DFT results

Compound; System; Theory; Remark; Result
amorphous 2:1:2 indium-gallium-zinc oxide; "O atom (bonded to 3 In and 1 Zn; 2.54 Å from the defect) at an O vacancy holding two H (charge 0; as two H on metals; the missing O was bonded to 2 In and 2 Zn; nearest metals In at 2.2 Å, In at 2.2 Å, Zn at 2.6 Å, Zn at 3.1 Å and In at 3.7 Å)"; LAK on r2SCAN geometries; "such values missed their lab check; a learned potential made the glass"; quadrupole coupling C_Q of ¹⁷O 1.41 MHz
indium zinc oxide (amorphous, 1 In per 1 Zn); "O atom (bonded to 1 In and 2 Zn; 3.58 Å from the defect) at an O vacancy holding one H (charge -1; as H on metal; the missing O was bonded to 1 In and 3 Zn; nearest metals Zn at 1.8 Å, Zn at 2.1 Å, In at 2.2 Å, Zn at 2.4 Å and Zn at 3.3 Å)"; HSE06 on r2SCAN geometries; "such values missed their lab check; a learned potential made the glass; it may ionize in a larger cell; metals trap two of the electrons, and in HSE06 such forms are almost never as stable as charge +1"; quadrupole coupling C_Q of ¹⁷O 3.09 MHz
a-InGaZnO4 (cooling rate 270 K/ps); O atom (bonded to 1 In and 2 Ga at 1.81 to 2.13 Å), non-defective cell, melt-quench realization 4; r2SCAN with semicore states; "such values missed their lab check; a learned potential made the glass"; quadrupole coupling C_Q of ¹⁷O 4.38 MHz
amorphous 4:1:1 indium-gallium-zinc oxide; "O atom (bonded to 2 In and 1 Ga; to 2 In, 1 Ga and 1 Zn without the defect; 2.67 Å from the defect) at an O vacancy holding two H (charge 0; as two H on metals; the missing O was bonded to 2 In, 1 Ga and 1 Zn; nearest metals Ga at 2.0 Å, In at 2.4 Å, Zn at 2.4 Å, In at 2.5 Å and In at 3.2 Å)"; LAK on r2SCAN geometries; "such values missed their lab check; a learned potential made the glass"; quadrupole coupling C_Q of ¹⁷O 5.33 MHz
amorphous In-Zn oxide (In:Zn = 1:2); O atom (bonded to 4 Zn at 1.91 to 2.20 Å), defect-free, quenched sample 1; HSE06 on r2SCAN geometries; "such values missed their lab check; a learned potential made the glass"; quadrupole coupling C_Q of ¹⁷O 2.69 MHz
amorphous In-Ga-Zn oxide (In:Ga:Zn = 2:2:1); "O atom (bonded to 3 In; 3.00 Å from the defect) (the lower in coupling of 2 such) at interstitial H (charge -1; as H on metal; nearest metals In at 1.8 Å, Ga at 2.7 Å, In at 2.9 Å, Ga at 3.3 Å and Ga at 3.7 Å)"; HSE06 on r2SCAN geometries; "such values missed their lab check; a learned potential made the glass; usually not the lowest form at this charge; includes a lasting rearrangement of the glass"; quadrupole coupling C_Q of ¹⁷O 3.98 MHz
amorphous 3:1:2 indium-gallium-zinc oxide; O atom (bonded to 3 In at 2.04 to 2.12 Å), non-defective cell, melt-quench realization 5; r²SCAN; "such values missed their lab check; a learned potential made the glass"; "quadrupole coupling C_Q of ¹⁷O 3.70 MHz; field-gradient asymmetry η 0.52"
amorphous 4:2:3 indium-gallium-zinc oxide; "O atom (bonded to 1 In, 1 Ga and 1 Zn; 3.68 Å from the defect) at an O vacancy holding one H (charge +1; as H on metal; the missing O was bonded to 2 In and 1 Ga; nearest metals Ga at 1.6 Å, In at 2.1 Å, In at 2.9 Å, In at 3.1 Å and Ga at 3.2 Å)"; LAK on r2SCAN geometries; "such values missed their lab check; a learned potential made the glass"; quadrupole coupling C_Q of ¹⁷O 4.46 MHz
indium gallium oxide (amorphous, 2 In per 1 Ga); "O atom (bonded to 2 In and 1 Ga; 1.63 Å from the defect) at interstitial H (charge -1; as a hydroxyl; nearest metals In at 2.5 Å, Ga at 2.5 Å, In at 2.6 Å, In at 2.6 Å and In at 2.9 Å)"; r²SCAN; "such values missed their lab check; a learned potential made the glass; it may ionize in a larger cell; metals trap two of the electrons, and in HSE06 such forms are almost never as stable as charge +1; includes a lasting rearrangement of the glass"; "quadrupole coupling C_Q of ¹⁷O 4.60 MHz; field-gradient asymmetry η 0.43"
indium gallium oxide (amorphous, 1 In per 5 Ga); "O atom (bonded to 3 Ga; 3.87 Å from the defect) at interstitial H (charge +1; as a hydroxyl; nearest metals In at 2.4 Å, Ga at 2.5 Å, In at 2.6 Å, Ga at 3.0 Å and Ga at 3.4 Å)"; r²SCAN; "such values missed their lab check; a learned potential made the glass"; "quadrupole coupling C_Q of ¹⁷O 6.10 MHz; field-gradient asymmetry η 0.33"
amorphous Ga2O3; "O atom (bonded to 2 Ga; to 3 Ga without the defect; 1.92 Å from the defect) at interstitial H (charge +1; as a hydroxyl; nearest metals Ga at 2.4 Å, Ga at 2.5 Å, Ga at 2.7 Å, Ga at 3.1 Å and Ga at 3.3 Å)"; HSE06 on r2SCAN geometries; "such values missed their lab check; a learned potential made the glass; includes a lasting rearrangement of the glass"; quadrupole coupling C_Q of ¹⁷O 5.70 MHz
amorphous 1:1:2 indium-gallium-zinc oxide; "O atom (bonded to 1 In, 1 Ga and 2 Zn; 3.36 Å from the defect) at interstitial H (charge +1; as a hydroxyl; nearest metals Zn at 2.2 Å, Zn at 2.4 Å, Zn at 2.5 Å, Ga at 2.5 Å and In at 2.7 Å)"; HSE06 on r2SCAN geometries; "such values missed their lab check; a learned potential made the glass"; quadrupole coupling C_Q of ¹⁷O -2.87 MHz
glassy In2O3; O atom (bonded to 3 In at 2.06 to 2.12 Å), non-defective cell, melt-quench realization 3; r²SCAN; "such values missed their lab check; a learned potential made the glass"; "quadrupole coupling C_Q of ¹⁷O 3.61 MHz; field-gradient asymmetry η 0.34"
amorphous 1:4:1 indium-gallium-zinc oxide; O atom (bonded to 3 Ga at 1.83 to 1.98 Å), non-defective cell, melt-quench realization 1; r2SCAN with semicore states; "such values missed their lab check; a learned potential made the glass"; quadrupole coupling C_Q of ¹⁷O 4.91 MHz
amorphous In-Zn oxide (In:Zn = 1:5); O atom (bonded to 1 In and 3 Zn at 1.95 to 2.22 Å), defect-free, quenched sample 2; r2SCAN with semicore states; "such values missed their lab check; a learned potential made the glass"; quadrupole coupling C_Q of ¹⁷O 2.13 MHz
amorphous 5:1:3 indium-gallium-zinc oxide; "O atom (of a hydroxyl; neighbours In at 2.16 Å (which has 6 O), In at 2.17 Å (6 O), In at 2.38 Å (5 O); H at 1.003 Å; 1.0 Å from the defect) at interstitial H (charge +1; as a hydroxyl; nearest metals Zn at 2.4 Å, In at 2.7 Å, In at 2.9 Å, In at 2.9 Å and In at 2.9 Å)"; r²SCAN; "such values missed their lab check; a learned potential made the glass; includes a lasting rearrangement of the glass"; "quadrupole coupling C_Q of ¹⁷O -4.38 MHz; field-gradient asymmetry η 0.71"